At the DFT (r2SCAN) level, Sr₃FeN₃ (No. 176) shows a net spin moment of 0.00 μB per atom.